DFT results

| Compound | Symmetry | Case | Functional | Remark | Result |
|---|---|---|---|---|---|
| diamond cubic silicon | Fd-3m | Cd_{Si} defect, charge -1, spin 1/2, about Cs symmetry, nucleus: Si with 3 Si at 2.32 to 2.33 Å and 1 Cd at 2.61 Å, with the most spin | DD-PBE0 on HSE06 geometries | sensitive to the k-mesh | atomic spin population (Voronoi partitioning) 0.302 electrons |
| Ga-Zn-O in the amorphous phase (Ga:Zn at. ratio 1:5) | - | Ga atom (bonded to 4 O; 3.48 Å from the defect) at interstitial H (charge -1; as H on metal; nearest metals Zn at 1.6 Å, Zn at 1.8 Å, Zn at 1.9 Å, Zn at 3.3 Å and Zn at 3.4 Å) | LAK on r²SCAN geometries | such values missed their lab check; a learned potential made the glass; usually not the lowest form at this charge; the sign means little, as η is near 1 | ⁷¹Ga quadrupole coupling constant (C_Q) -13.0 MHz |
| gas-phase reaction BiMe2(tBu) → BiMe2 + tBu | - | - | ωB97M-V//PBE0-D3(BJ) | not checked against measurements | reaction enthalpy for bond cleavage at 298 K 179.7 kJ/mol; Gibbs free energy of reaction at 298 K and 1 bar 122 kJ/mol; Gibbs free energy of reaction at 500 K and 1 bar 83 kJ/mol; Gibbs free energy of reaction at 700 K and 1 bar 44 kJ/mol |
| bare Ru(0001) | - | reaction Hf(NO3)4 → HfN4O12* (with its ring open) at a full inhibitor layer of acetic acid (bound by AcOH → C2H3O2* + ½ H2; 7.6 per nm²), 1.57 nm² cell | r²SCAN+rVV10 | an inhibitor lifts off the surface, over an unknown barrier; includes a rearrangement of the surface; the inhibitors move aside, over an unknown barrier | qB(reacting O, TS) from Bader charge analysis -0.60 e; qB(reacting N, TS) from Bader charge analysis 0.44 e |
| splitting of a free TaS2 molecule into neutral TaS and S fragments | - | - | r²SCAN-D4//ωB97X-D3(BJ) | not checked against measurements; a ground state's spin is unsure | BDE at 0 K 5.72 eV |
| Os + Pt system (two neutral atoms in free space) | - | pair potential normalized to the Coulomb repulsion of the bare nuclei, lowest electronic state obtained | scalar-relativistic r²SCAN | not checked against measurements | screening function at an interatomic distance of 1 Å 0.00363 |
| bare (0001) surface of α-Al2O3 | - | C atom (bonded to 2 H, C and Al; C-C 1.54 Å, C-Al 2.00 Å) of intact adsorbed AlEt3, surface coverage 0.73 nm⁻² | HSE06 ΔSCF on r²SCAN+rVV10 geometries | not checked against measurements; at best metastable, as a reacted form is lower | XPS chemical shift of C 1s with respect to C bound to 2 H, C and Al in gaseous triethylaluminium -1.15 eV |
| initially clean monoclinic ZrO2(-111) with 10.5 O atoms per nm² replaced by S | - | reaction O(surface) + H2S(g) → S(surface) + H2O(g), simulation cell with a 1.33 nm² cross-section parallel to the surface | HSE06//r²SCAN+rVV10 | not checked against measurements; a rebuilt layer, which a real surface needn't reach | coverage-averaged reaction energy, 0 → this coverage 0.43 eV; ΔEr averaged over the coverage interval starting at 6.8 nm⁻² and ending at this coverage 0.81 eV |
| amorphous In-Ga-Zn oxide (In:Ga:Zn = 4:1:1) | - | O atom (of a hydroxyl; neighbours Zn at 2.05 Å (which has 4 O), In at 2.16 Å (6 O), In at 2.16 Å (6 O); H at 1.015 Å; 1.01 Å from the defect) at interstitial H (charge +1; as a hydroxyl; nearest metals Zn at 2.2 Å, Zn at 2.3 Å, In at 2.7 Å, In at 2.7 Å and In at 2.8 Å) | HSE06 on r²SCAN geometries | such values missed their lab check; a learned potential made the glass; includes a lasting rearrangement of the glass | ¹⁷O quadrupolar coupling constant C_Q -3.80 MHz; electric field gradient asymmetry parameter 0.25 |
| Ni2Ga3 | P-3m1 | averaged over orientations, single crystal with fully diffuse surfaces | PBEsol + a Boltzmann size-effect model | not checked against measurements; its bulk resistivity comes from a calculation that missed its lab check | 295 K resistivity of a 5 nm-thick film 19.8 μΩ·cm; 295 K resistivity of a 10 nm-thick film 13.9 μΩ·cm; 295 K resistivity of a 20 nm-thick film 10.7 μΩ·cm; 295 K resistivity of a 50 nm-thick film 8.59 μΩ·cm |
| the gas-phase dissociation WH2F4⁻ → WH2F3 + F⁻ | - | - | ωB97M-V//ωB97X-D3(BJ) | not checked against measurements | energy of dissociation at 0 K 4.09 eV |
| perovskite cell of 4 SrTiO3 units with 1 of its titanium atoms replaced by carbon | - | stress-free P1 structure | PBEsol | not checked against measurements | calculated band gap 2.3 eV |
| gas-phase dissociation AlMe2(vinyl) → AlMe2 + C2H3 | - | - | CCSD(T)//ωB97X-D3(BJ) | not checked against measurements | BDE at 0 K 3.95 eV |
| IrAl | Pm-3m | Ru on Al's site at the antiphase boundary on (110), with a shift of 1/2[1-11], after sliding sideways from the ideal structure | r2SCAN | - | μ(Ru) at the nearest site to the fault plane 1.13 μB |
| amorphous phase of InGaZnO4 (270 K/ps quench) | - | O atom (bonded to 3 In and 1 Ga; 2.74 Å from the defect) at an O vacancy holding one H (charge -1; as H on metal; the missing O was bonded to 2 In and 2 Zn; nearest metals Zn at 1.9 Å, In at 2.0 Å, In at 2.5 Å, Zn at 2.8 Å and In at 3.5 Å) | LAK on r²SCAN geometries | such values missed their lab check; a learned potential made the glass; metals trap two of the electrons, and in HSE06 such forms are almost never as stable as charge +1; includes a lasting rearrangement of the glass | ¹⁷O quadrupolar coupling constant C_Q -3.30 MHz |
| non-crystalline In–Ga–Zn oxide with [In]:[Ga]:[Zn] = 2:1:1 | - | Ga atom (bonded to 5 O; 2.51 Å from the defect) at an O vacancy holding one H (charge +1; as H on metal; the missing O was bonded to 1 In, 1 Ga and 1 Zn; nearest metals Zn at 1.7 Å, In at 2.1 Å, Ga at 2.5 Å, Ga at 3.0 Å and Zn at 3.6 Å) | HSE06 on r²SCAN geometries | such values missed their lab check; a learned potential made the glass; includes a lasting rearrangement of the glass | ⁷¹Ga quadrupole coupling constant (C_Q) 11.9 MHz |
| clean W(110) | - | ordered monolayer of the phosphonic acid C4H11O3P (R-PO(OH)2 → RPO3* + H2, R = butyl), Γ = 4.04 molecules nm⁻², 2/cell | optB88-vdW on rev-vdW-DF2 geometries | not checked against measurements | per-molecule reaction energy ΔEr (from the uncoated surface and gaseous reactant, ΔEr < 0 favorable) -3.86 eV |
| gas-phase reaction TiH(OiPr)3 → Ti(OiPr)2 + iPrOH | - | - | ωB97M(2)//PBE0-D3(BJ) | not checked against measurements | enthalpy of reaction at 298 K 279.0 kJ/mol |
| a free-standing (112) film of 6 cation layers cut from anatase (I41/amd) TiO2 | - | with 4 H2O taken up on each face per 29 Å² cell | r²SCAN on r²SCAN+rVV10 geometries | the same calculation in r2SCAN+rVV10 missed its lab check | specific surface energy (mean of both faces, relative to the crystal and free H2O at 0 K) -0.9 J/m2; ΔE per adsorbed H2O with respect to the clean film (negative when adsorption is favored) -0.863 eV |
| Pca2_1 Hf0.5Zr0.5O2:Ca with 3.12% Ca on the cation sublattice and 1.56% compensating plus 1.56% uncompensated V_O on the O sublattice | - | unstressed, disorder represented by a single Zr16Hf15CaO62 quasirandom cell | LDA | not checked against measurements | calculated band gap (counting any defect levels) 1.3 eV |
| perovskite cell of 8 SrTiO3 units with 4 of its strontium atoms replaced by barium | - | one quasi-random cell, (110) film at +2% biaxial strain, space group Cc, pseudocubic axes a ≤ b, single domain at 0 K and fixed strain | PBEsol | the same calculation in r2SCAN+rVV10 missed its lab check; for one orientation of the dopants; the cell is polar, so this may be a frozen ferroelectric's response; omits the quantum motion that keeps real SrTiO3 non-polar | smallest principal component of the static permittivity tensor 34.1; intermediate principal static relative permittivity 76.2; largest principal static dielectric constant 90.1 |
| HF2⁻ attack on an Y(OH)F(H2O)-OY(OH)2(H2O) cluster representing Y2O3 with Y–O bond rupture in aqueous medium | - | plus 3 explicit H2O, etchant conc. 1 M, route beginning with attachment of the incoming group to the metal | ωB97M-V/SMD//B3LYP-D4 | this method missed its lab check; includes the metal's uptake of water; the metal may hold too few waters; forms with a further bridge, which can be much lower, were left out | Gibbs free energy of the reactant complex relative to the separated reactants at 25 °C -90.6 kJ/mol; Gibbs free energy of the first transition state (Y-F bond formation) relative to the separated reactants at 25 °C -74.2 kJ/mol; free energy of intermediate 1 (bond not yet cleaved, new ligand other than water bound to the metal) at 25 °C with respect to the separated reactants -119.5 kJ/mol; Gibbs free energy of TS2 (Y–F bond formation) relative to the separated reactants at 25 °C -82.1 kJ/mol; ΔG(separated reactants → Int2) at 25 °C, with the bond still intact and a new ligand other than water on the metal -132.7 kJ/mol; Gibbs free energy of the product complex relative to the separated reactants at 25 °C -93.1 kJ/mol |
| Y-doped anatase TiO2 with 2 Y substituting for Ti and 1 oxygen vacancy per 8 formula units | - | most stable configuration found, fully relaxed cell, P1 symmetry, ideal anatase axes with a ≤ b | PBEsol | not checked against measurements; the anatase cell is probably only metastable; the anatase cell is partly reconstructed; an anion lies between two sites, so this means little; includes local shifts around the defects | average Ti polar off-centering along a 0.038 Å; mean Ti polar displacement ⟨ub⟩ 0.006 Å; mean polar displacement Δ_Ti along c 0.054 Å; ionic polarization calculated from formal charges 13.6 μC/cm2 |
| the aqueous half-reaction [VO2Cl2]⁻ + H2O + H⁺ + e⁻ ⇌ [VOCl2(OH)(H2O)]⁻ | - | - | PBE0-D3(BJ)/SMD//B3LYP-D4 with no outer waters | the same calculation in ωB97M-V/SMD missed its lab check; the method's mean absolute error on like measurements is 0.38 V | standard electrode potential vs SHE 0.62 V |